Calculated properties

Calculations on Sc₂Co₂Si (space group No. 15) with r2SCAN yield a 11 component of the elastic stiffness tensor in Voigt notation of 217 GPa, a 12 component of the elastic stiffness tensor in Voigt notation of 91.8 GPa, a 13 component of the elastic stiffness tensor in Voigt notation of 95.7 GPa, a 22 component of the elastic stiffness tensor in Voigt notation of 167 GPa, a 23 component of the elastic stiffness tensor in Voigt notation of 89.9 GPa and a 33 component of the elastic stiffness tensor in Voigt notation of 185 GPa.
With r2SCAN+rVV10, we obtain for C6H4HgN4S2 (space group C2/c) a 46 component of the elastic stiffness tensor in Voigt notation of -0.5 GPa.
With r2SCAN+U, we obtain for orthorhombic perovskite LuCoO₃ a 11 component of the elastic stiffness tensor in Voigt notation of 378 GPa, a 12 component of the elastic stiffness tensor in Voigt notation of 152 GPa, a 13 component of the elastic stiffness tensor in Voigt notation of 188 GPa, a 22 component of the elastic stiffness tensor in Voigt notation of 406 GPa, a 23 component of the elastic stiffness tensor in Voigt notation of 132 GPa and a 33 component of the elastic stiffness tensor in Voigt notation of 344 GPa.
Calculations on Cu2InAlSe2S2 (space group C2) with r2SCAN yield a 46 component of the elastic stiffness tensor in Voigt notation of -0.8 GPa.
Calculations on SnNb₂Te₄ (space group No. 14) with r2SCAN+rVV10 yield a 44 component of the elastic stiffness tensor in Voigt notation of 12.0 GPa, a 55 component of the elastic stiffness tensor in Voigt notation of 6.4 GPa, a 66 component of the elastic stiffness tensor in Voigt notation of 55.1 GPa, a 15 component of the elastic stiffness tensor in Voigt notation of -1.8 GPa, a 25 component of the elastic stiffness tensor in Voigt notation of 2.5 GPa and a 35 component of the elastic stiffness tensor in Voigt notation of 0.0 GPa.
With r2SCAN, we obtain for ZrMnCo₂Ir₂Al₂ (space group No. 115) a 11 component of the elastic stiffness tensor in Voigt notation of 334 GPa, a 12 component of the elastic stiffness tensor in Voigt notation of 91.3 GPa, a 13 component of the elastic stiffness tensor in Voigt notation of 155 GPa, a 33 component of the elastic stiffness tensor in Voigt notation of 284 GPa, a 44 component of the elastic stiffness tensor in Voigt notation of 125 GPa and a 66 component of the elastic stiffness tensor in Voigt notation of 67.6 GPa.
With r2SCAN+rVV10, we obtain for CaGa₂Sb₂ (space group No. 166) a 11 component of the elastic stiffness tensor in Voigt notation of 102 GPa, a 12 component of the elastic stiffness tensor in Voigt notation of 27.4 GPa, a 13 component of the elastic stiffness tensor in Voigt notation of 29.9 GPa, a 33 component of the elastic stiffness tensor in Voigt notation of 77.9 GPa, a 44 component of the elastic stiffness tensor in Voigt notation of 32.5 GPa and a 14 component of the elastic stiffness tensor in Voigt notation of 13.8 GPa.
Calculations on FeNbTe₂ (space group No. 14) with r2SCAN+rVV10 yield a 11 component of the elastic stiffness tensor in Voigt notation of 43.1 GPa, a 12 component of the elastic stiffness tensor in Voigt notation of 8.3 GPa, a 13 component of the elastic stiffness tensor in Voigt notation of 14.4 GPa, a 22 component of the elastic stiffness tensor in Voigt notation of 103 GPa, a 23 component of the elastic stiffness tensor in Voigt notation of 20.7 GPa and a 33 component of the elastic stiffness tensor in Voigt notation of 133 GPa.
Calculations on Ca3In4Al2 (space group C2/m) with r2SCAN yield a 46 component of the elastic stiffness tensor in Voigt notation of -4.4 GPa.
With r2SCAN+rVV10, we obtain for GeTeSe (space group No. 12) (remark: elastically unstable) a 11 component of the elastic stiffness tensor in Voigt notation of 49.7 GPa, a 12 component of the elastic stiffness tensor in Voigt notation of 23.9 GPa, a 13 component of the elastic stiffness tensor in Voigt notation of 8.6 GPa, a 22 component of the elastic stiffness tensor in Voigt notation of 41.8 GPa, a 23 component of the elastic stiffness tensor in Voigt notation of 7.2 GPa and a 33 component of the elastic stiffness tensor in Voigt notation of 44.9 GPa.
With r2SCAN, we obtain for Pt₆Zn₅In (space group No. 71) a 11 component of the elastic stiffness tensor in Voigt notation of 268 GPa, a 12 component of the elastic stiffness tensor in Voigt notation of 157 GPa, a 13 component of the elastic stiffness tensor in Voigt notation of 161 GPa, a 22 component of the elastic stiffness tensor in Voigt notation of 247 GPa, a 23 component of the elastic stiffness tensor in Voigt notation of 149 GPa and a 33 component of the elastic stiffness tensor in Voigt notation of 264 GPa.
Calculations on Co2HfSi (space group Cmcm) with r2SCAN yield a 44 component of the elastic stiffness tensor in Voigt notation of 115 GPa, a 55 component of the elastic stiffness tensor in Voigt notation of 141 GPa and a 66 component of the elastic stiffness tensor in Voigt notation of 154 GPa.
Calculations on La₂MgCo₂ (space group No. 65) with r2SCAN yield a 44 component of the elastic stiffness tensor in Voigt notation of 20.4 GPa, a 55 component of the elastic stiffness tensor in Voigt notation of 26.4 GPa and a 66 component of the elastic stiffness tensor in Voigt notation of 30.5 GPa.
With r2SCAN, we obtain for NbIrGe (space group No. 62) a 11 component of the elastic stiffness tensor in Voigt notation of 345 GPa, a 12 component of the elastic stiffness tensor in Voigt notation of 189 GPa, a 13 component of the elastic stiffness tensor in Voigt notation of 161 GPa, a 22 component of the elastic stiffness tensor in Voigt notation of 333 GPa, a 23 component of the elastic stiffness tensor in Voigt notation of 190 GPa and a 33 component of the elastic stiffness tensor in Voigt notation of 430 GPa.
Calculations on Sr4Pt9Al13 (space group P-6m2) with r2SCAN yield a 11 component of the elastic stiffness tensor in Voigt notation of 171 GPa, a 12 component of the elastic stiffness tensor in Voigt notation of 84.5 GPa, a 13 component of the elastic stiffness tensor in Voigt notation of 88.3 GPa, a 33 component of the elastic stiffness tensor in Voigt notation of 158 GPa and a 44 component of the elastic stiffness tensor in Voigt notation of 45.2 GPa.
With r2SCAN+U, we obtain for Sr₂VO(AsO₄)₂ (space group No. 9) a 46 component of the elastic stiffness tensor in Voigt notation of -3.6 GPa.
Calculations on Mg₂GaSn₃ (space group No. 123) with r2SCAN (remark: elastically unstable) yield a 11 component of the elastic stiffness tensor in Voigt notation of 42.7 GPa, a 12 component of the elastic stiffness tensor in Voigt notation of 55.5 GPa, a 13 component of the elastic stiffness tensor in Voigt notation of 49.1 GPa, a 33 component of the elastic stiffness tensor in Voigt notation of 64.3 GPa, a 44 component of the elastic stiffness tensor in Voigt notation of 5.7 GPa and a 66 component of the elastic stiffness tensor in Voigt notation of 23.1 GPa.
Calculations on Y₂Pt₂O₇ (space group No. 227) with r2SCAN yield a 11 component of the elastic stiffness tensor in Voigt notation of 336 GPa, a 12 component of the elastic stiffness tensor in Voigt notation of 150 GPa and a 44 component of the elastic stiffness tensor in Voigt notation of 111 GPa.
Calculations on SrFeGe3 (space group I4mm) with r2SCAN yield a 11 component of the elastic stiffness tensor in Voigt notation of 119 GPa, a 12 component of the elastic stiffness tensor in Voigt notation of 40.3 GPa, a 13 component of the elastic stiffness tensor in Voigt notation of 44.4 GPa, a 33 component of the elastic stiffness tensor in Voigt notation of 129 GPa, a 44 component of the elastic stiffness tensor in Voigt notation of 36.8 GPa and a 66 component of the elastic stiffness tensor in Voigt notation of 35.8 GPa.
With r2SCAN, we obtain for Fe₄Co₈GaSi₃ (space group No. 166) a 11 component of the elastic stiffness tensor in Voigt notation of 412 GPa, a 12 component of the elastic stiffness tensor in Voigt notation of 149 GPa, a 13 component of the elastic stiffness tensor in Voigt notation of 122 GPa, a 33 component of the elastic stiffness tensor in Voigt notation of 439 GPa, a 44 component of the elastic stiffness tensor in Voigt notation of 106 GPa and a 14 component of the elastic stiffness tensor in Voigt notation of 37.3 GPa.
With r2SCAN, we obtain for Rh7Ge (space group Fm-3m) a 11 component of the elastic stiffness tensor in Voigt notation of 385 GPa, a 12 component of the elastic stiffness tensor in Voigt notation of 202 GPa and a 44 component of the elastic stiffness tensor in Voigt notation of 167 GPa.
With r2SCAN+U, we obtain for Mn3Fe4V6O24 (space group P-1) a 45 component of the elastic stiffness tensor in Voigt notation of 0.2 GPa, a 46 component of the elastic stiffness tensor in Voigt notation of -4.0 GPa and a 56 component of the elastic stiffness tensor in Voigt notation of 2.0 GPa.
With r2SCAN+rVV10, we obtain for BaCa2SbAs (space group P4mm) a 11 component of the elastic stiffness tensor in Voigt notation of 55.2 GPa, a 12 component of the elastic stiffness tensor in Voigt notation of 11.9 GPa, a 13 component of the elastic stiffness tensor in Voigt notation of 22.4 GPa, a 33 component of the elastic stiffness tensor in Voigt notation of 31.1 GPa, a 44 component of the elastic stiffness tensor in Voigt notation of 4.8 GPa and a 66 component of the elastic stiffness tensor in Voigt notation of 19.8 GPa.
With r2SCAN, we obtain for SrCa2Mg2Ga2 (space group R-3m) a 11 component of the elastic stiffness tensor in Voigt notation of 74.3 GPa, a 12 component of the elastic stiffness tensor in Voigt notation of 18.9 GPa, a 13 component of the elastic stiffness tensor in Voigt notation of 14.5 GPa, a 33 component of the elastic stiffness tensor in Voigt notation of 42.8 GPa, a 44 component of the elastic stiffness tensor in Voigt notation of 24.3 GPa and a 14 component of the elastic stiffness tensor in Voigt notation of -3.9 GPa.